Calculations on the Σ33 (225)[1-10] symmetric tilt grain boundary in fcc Ag with r2SCAN (remark: may include another fault beside the boundary; a lower structure may exist; may depend on the cell's size) yield a minimum Ag-Ag internuclear distance of 2.67 Å.